compound, symmetry, case, method, remark, result
Ta2SnO6, C2/c, -, WC, -, computed band gap 2.22 eV
WSSe, -, 2D sheet, GFN1-xTB (tight binding), -, computed band gap 2.10 eV
monoclinic C₁₆H₂₄I₄CuN₂, "C2, monoclinic", -, HSE06+D3, -, net magnetic moment 0.02 μB per atom
Mg3GaN3, P63/mmc, -, PBEsol, doubtful: the gap is so narrow that the bands may be inverted, hole mass (harmonic mean over directions) 0.630 m_e
Hf2MnCo3, R-3m, -1% biaxial strain in the (0001) plane, PBEsol, -, lattice constant a 4.829 Å; lattice constant c 11.60 Å; density 12.52 g/cm³; mean distance to the nearest neighbour 2.516 Å; shortest distance from Hf to its first shell of neighbours 2.782 Å; longest distance from Hf to its first shell of neighbours 2.945 Å
orthorhombic Y₂S₂Se, "Imm2, orthorhombic", -, HSE06, -, density 3.954 g/cm³; mean distance to the nearest neighbour 2.735 Å
Ti5Mg3, Cmmm, -, TM, -, density of states within about 0.2 eV of the Fermi level 1.452 states/eV per atom
trigonal In₃Al₃P₄As₂, "P3m1, trigonal", -, r2SCAN, -, lattice constant a 4.064 Å; lattice constant c 19.98 Å; density 4.062 g/cm³; mean distance to the nearest neighbour 2.459 Å